Calculated properties

Calculations on an antipolar Pbca ZrO$_{2}$ (100) slab in vacuum (6 cation layers) (indexed on a 10.1 × 5.3 × 5.1 Å cell, with 2 H2O taken up on each face per 27 Å² cell) with r2SCAN+rVV10 (remark: not checked against measurements) yield an interlayer spacing between cation layers 1 and 2 (numbered from the surface, averaged over both faces) of 2.322 Å, an interlayer spacing between cation layers 2 and 3 (numbered from the surface, averaged over both faces) of 2.707 Å and an interlayer spacing between cation layers 3 and 4 (numbered from the surface, averaged over both faces) of 2.327 Å.